adsorbed ruthenium cluster of 2 atoms on clean ZrN(100), putative global minimum, unreacted with the surface / DFT (PBEsol) (remark: the same calculation in r2SCAN+rVV10 missed its lab check) / binding energy per atom against isolated adatoms (positive if bound): 0.36 eV / energy to detach one atom as an isolated adatom: 0.71 eV / energy per atom relative to the bulk metal: 2.04 eV / binding energy per atom against free atoms (positive if bound): 5.72 eV
gas-phase addition reaction of WOF$_4$ with SiH$_2$Cl$_2$ giving W(SiH$_2$ClO)ClF$_4$ / PW6B95-D3(BJ)//ωB97X-D3(BJ) (remark: not checked against measurements) / reaction enthalpy at 298 K: -35.6 kJ/mol
lone phosphorus adatom on monolayer MoS$_2$ / HSE06//r²SCAN+rVV10 (remark: the same calculation in r2SCAN+rVV10 missed its lab check on barriers) / hopping diffusion barrier in the easiest direction: 0.583 eV
hydroxylated (-111) facet of monoclinic HfO$_2$ holding 2.3 H$_2$O molecules per nm² alongside 2.3 terminal and 2.3 bridging OH groups per nm², band of the O-H stretch of hydrogen-bonded OH bonded to two Hf (3 modes per cell), lateral cell size 1.3 nm² / DFT (PBEsol) (remark: not checked against measurements) / infrared intensity (per cell, field normal to the surface): 46 km/mol
adsorbate-free Ru(0001) against model SiOCH (methylated a-SiO$_2$, 2.8 Si-bound CH$_3$ and 1.4 OH per square nanometre), initial uptake of tricarbonyl(trimethylenemethane)ruthenium after the inhibitor benzaldehyde (100 Pa; a full layer wherever it stays), precursor partial pressure 10 Pa / transition-state theory on r²SCAN+rVV10 (no better than guessing on published processes) (remark: this method missed its lab check on sticking probabilities; first steps on ideal surfaces, not a film's selectivity; one patch of a glass that a learned potential made; the limits are for a further step that takes 1 s or no time; the slab may have a lower form; this approach missed its lab check on selectivity; uptake on Ru(0001) may be too high; uptake on SiOCH is rough) / lower limit of log10 of the uptake rate on Ru(0001) over that on SiOCH (250 °C): -5.4 / lower limit of log10 of the uptake rate on Ru(0001) over that on SiOCH (350 °C): -4.7 / upper limit of log10 of the uptake rate on Ru(0001) over that on SiOCH (250 °C): -4.0 / upper limit of log10 of the uptake rate on Ru(0001) over that on SiOCH (350 °C): -1.4
Pca2_1 ZrO$_2$ (101) slab in vacuum (8 cation layers), polar c axis, 37 Å² surface cell with 2 H$_2$O adsorbed per face and 1 H⁺ moved from the P+ face to the P− face / r²SCAN+rVV10 (remark: not checked against measurements) / mean bond length of O bound to 3 cations (at the polarization's negative face): 2.13 Å / mean Bader charge of O bound to 3 cations (at the polarization's negative face): -1.32 e / mean bond length of OH bound to 1 cation (at the polarization's negative face): 2.10 Å / mean Bader charge of OH bound to 1 cation (at the polarization's negative face): -0.70 e / mean bond length of OH bound to 2 cations (at the polarization's negative face): 2.21 Å / mean Bader charge of OH bound to 2 cations (at the polarization's negative face): -0.71 e
AlN(0001), with NH2 on three in four of the top Al atoms and NH3 on the rest, band of the wag of NH2 bonded to Al (mixed with the rock of NH2 bonded to Al; motion of the slab's own bonds; the highest in wavenumber of 3 such; one mode per cell), 1.0 nm² cell / r²SCAN+rVV10 (remark: not checked against measurements; the slab has an unscreened polarization field) / infrared intensity (per cell, field normal to the surface): 0.6 km/mol
hydroxylated α-cristobalite SiO$_2$(101) (4.9 OH/nm², single silanols), etch step (*NH)(*O)2SiF + H2O(g) → (*NH)(*O)SiF(OH) + *OH (H2O breaking the Si-O back bond; NH in place of one of the site's O neighbours), periodic slab with a lateral area of 1.63 nm² / RPBE//r²SCAN+rVV10 (remark: not checked against measurements) / adsorption energy before reaction (negative if bound): -0.34 eV / reaction energy (from the separated reactants to the product): 0.35 eV / reaction energy (from the separated reactants to the product, at the best site found): 0.28 eV
rhombohedral LaAlO$_3$, interstitial hydrogen atom, charge +1, C1 symmetry, local vibrational mode: the 2nd highest of 3, a bend or wag of H across its bond to O / DFT (r2SCAN) / share of the mode's kinetic energy (on the defect's H): 0.98 / angle of the motion from the c axis (for the defect's H): 56 degrees
alpha-Al2O3 (R-3c), Mg on Al's site next to interstitial H, charge +2, spin 1, about C1 symmetry, nucleus: Mg with 6 O at 1.89 to 2.18 Å, part of the defect, 3.32 Å from the atom with the most spin / hybrid DFT (HSE06) (remark: the isotropic part lacks core polarization) / principal ²⁵Mg hyperfine value (smallest in size): 0.10 MHz / principal ²⁵Mg hyperfine value (middle in size): -0.12 MHz / principal ²⁵Mg hyperfine value (largest in size): 0.15 MHz
gas-phase reaction TiF3(OH) → TiF3 + OH / ωB97M(2)//PBE0-D3(BJ) (remark: not checked against measurements) / bond dissociation enthalpy at 298 K: 445.6 kJ/mol
amorphous InGaZnO4 (cooled at 270 K/ps), O atom (bonded to 1 Ga and 2 Zn at 1.83 to 1.92 Å), defect-free, quenched sample 1 / DFT (r2SCAN) (remark: such values missed their lab check; a learned potential made the glass) / quadrupole coupling C_Q of ¹⁷O: 4.83 MHz / field-gradient asymmetry η: 0.64
strontium-doped HfO$_2$ in the polar Pca2_1 phase, Sr on 3.12% of cation sites with compensating V_O on 1.56% of O sites, zero stress, one Hf$_{31}$SrO$_{63}$ SQS supercell, best unconstrained minimum-energy path found for switching 32 f.u. / DFT (PBEsol) (remark: not checked against measurements) / switching barrier: 55.0 meV per formula unit
gaseous CoOF2, name: difluorooxocobalt / B2GP-PLYP-D3(BJ)//ωB97X-D3(BJ) (remark: not checked against measurements) / vertical electron affinity: 2.64 eV / adiabatic electron affinity: 3.59 eV / anion vertical detachment energy: 5.24 eV
substitutional I at a site 3.1 Å below the W(100) surface / RPBE on rescaled rev-vdW-DF2 geometries (remark: the same calculation in rev-vdW-DF2 missed its lab check on pure metals) / substitution energy (I taken from gaseous HI minus ½ H2, W returned to solid W): 5.32 eV / segregation energy (from the like site 4.6 Å deep, negative if this site is favored): -0.59 eV
beta-Ga$_2$O$_3$, nitrogen-for-oxygen substitution, 4i Wyckoff site, 3 Ga neighbours, mean distance 1.87 Å / DD-RSH-CAM (remark: the host's gap may be too wide; this method missed its lab check) / transition level above valence band (+1/0): 2.60 eV / transition level below conduction band (+1/0): 3.15 eV / transition level above valence band (0/-1): 4.29 eV / transition level below conduction band (0/-1): 1.46 eV [lab value: Ga2O3 (β, C2/m): defect level above the valence band = 0.165 eV (film, for N, acceptor)]
gaseous InHEt, name: ethylhydridoindium / ωB97M-V without VV10//ωB97X-D3(BJ) / dipole moment: 0.79 D
interstitial hydrogen close to the interface between Al$_2$O$_3$ and Al$_{0.25}$Ga$_{0.75}$N(0001), 1.4 Å into the amorphous Al2O3 from interface 1, the Ga face, (0001), of Al0.25Ga0.75N against Al2O3, bonded to 1 H at charge +1, bonded to 1 Al + 1 Ga at charge -1 / hybrid DFT (HSE06) (remark: one site in one model; the defect moves or rebonds away from this site; its depth differs with its charge; this method missed its lab check) / transition level above valence band of Al0.25Ga0.75N (+1/-1): 2.94 eV / transition level below conduction band of Al0.25Ga0.75N (+1/-1): 0.78 eV / transition level above valence band of amorphous Al2O3 (+1/-1): 3.28 eV / transition level below conduction band of amorphous Al2O3 (+1/-1): 2.16 eV
β-Si$_3$N$_4$(0001) (6.0 NH$_2$/nm², 6.0 NH/nm²) after Br substitution of 6.0 NH$_2$/nm², reaction NH2(surface) + 1/2 Br2(g) → Br(surface) + 1/2 N2(g) + H2(g), lateral cell area of 1.50 nm² / rev-vdW-DF2//r²SCAN+rVV10 (remark: not checked against measurements) / mean reaction energy (from zero up to this coverage): 0.12 eV
HCHO* ⟶ CH$_2$* + O* at the Si-terminated (011) facet of PtSi (lattice constants b < a < c) / harmonic transition-state theory on r²SCAN+rVV10//rev-vdW-DF2 (remark: the same calculation in rev-vdW-DF2 missed its lab check on barriers) / log10 of the forward rate constant in s⁻¹ (200 °C): 2.8 / log10 of the forward rate constant in s⁻¹ (300 °C): 4.8 / log10 of the forward rate constant in s⁻¹ (400 °C): 6.1 / log10 of the reaction probability per collision from the gas (300 °C): 0.0
amorphous mixed oxide of indium, gallium and zinc in the atomic proportions 2:1:1, O atom (bonded to 2 In and 1 Zn at 1.98 to 2.20 Å), non-defective cell, melt-quench realization 1 / DFT (r2SCAN) (remark: such values missed their lab check; a learned potential made the glass) / quadrupole coupling C_Q of ¹⁷O: 1.86 MHz / field-gradient asymmetry η: 0.68
V$_2$AlC (P6$_3$/mmc), vacancy-assisted ruthenium migration, substitutional on the Al site, paired with V_Al / RPBE on r²SCAN geometries (remark: not checked against measurements) / solute-vacancy binding energy (positive if they attract): -0.06 eV
clean Ir(111) surface, C atom (bonded to H, 2 C and Hf; one of 5 alike) of intact adsorbed HfCp(NMe2)3, 0.98 nm⁻² coverage / r²SCAN on r²SCAN+rVV10 geometries (remark: the hole is probably overscreened in this small cell; a charge-transfer final state, so the main line may lie higher) / Bader charge of C (with the core hole, counting its charge): -1.29 e / adsorbate's gain of Bader electrons with the core hole (which overstates the charge transfer): 0.76
Si0.5Ge0.5(100)-(2×1), with one H on each dimer atom, etch step (*Si)2SiF2 + HF(g) → (*Si)SiF3 + *SiH (HF breaking the Si-Si back bond; once the site has reacted with 1 HF), at the Si that starts bonded to F at 1.60, F at 1.61, Si at 2.34 and Si at 2.35 Å, whose 2.35 Å bond breaks, 1.22 nm² cell / r²SCAN+rVV10 (remark: one random arrangement of the alloy) / Si-F distance at the transition state (a bond that the reaction forms): 1.84 Å / Si-H distance at the transition state (a bond that the reaction forms): 1.82 Å / F-H distance at the transition state (a bond that the reaction breaks): 1.15 Å / Si-Si distance at the transition state (a bond that the reaction breaks): 2.76 Å / lower bound on the transition state's imaginary frequency: 796 cm-1